Simulation summary

r²SCAN run on LaSnPb₂ in P4/mmm, no. 123 (remark: doubtful: it includes the strain energy of another functional's geometry) finished: E_mix (ref. LaSn₃ and LaPb₃, both Pm3̄m) = 5.133 meV per atom